Simulation summary

## FeCu₅O₈ in F4̄3m, No. 216
r²SCAN+U+rVV10 results
heat of formation: -0.81 eV per atom

## V₃CaO₇ in Pnma, No. 62
r²SCAN results
heat of formation: -2.83 eV per atom

## Al₄Ag₄Sc₃ in Immm, No. 71
r²SCAN results
heat of formation: -0.35 eV per atom

## NbAgF₆ in R3̄, No. 148
r²SCAN+rVV10 results
heat of formation: -2.86 eV per atom

## Zr₂Ge in Pnma, No. 62
r²SCAN results
heat of formation: -0.72 eV per atom

## CoC₂PO₄NH₆ in P1̄, No. 2
r²SCAN+rVV10 results
heat of formation: -0.95 eV per atom

## Ruddlesden-Popper Cr₂Sr₃O₇
r²SCAN results
heat of formation: -2.77 eV per atom

## Mo₃V in Fm3̄m, No. 225
r²SCAN results
heat of formation: -0.10 eV per atom

## brownmillerite In₂Ba₂O₅
r²SCAN results
heat of formation: -2.32 eV per atom

## (C₄H₆O₄)(CH₄ON₂) in P1̄, No. 2
r²SCAN+rVV10 results
heat of formation: -0.66 eV per atom

## Pd3B in Pnma
r²SCAN results
heat of formation: -0.27 eV per atom

## Gd3Pd4Zn4 in Immm
r²SCAN results
heat of formation: -0.69 eV per atom

## hexagonal GeSb₄Te₇
vdW-DF-cx results
heat of formation: -0.12 eV per atom
expt.: formation enthalpy = -135.32 kJ/mol, or -0.11687 eV/atom (layered tetradymite-like, 298 K, silver-saturated, extrapolated from 455-505 K, EMF of galvanic cells)

## Fe₄Nb₄Si₇ in I4/mmm, No. 139
r²SCAN results
heat of formation: -0.53 eV per atom

## LaErO3 in Pnma
HSE results
heat of formation: -3.64 eV per atom

## Ti3O(PO4)3 in P21/m
r²SCAN+U results
heat of formation: -2.86 eV per atom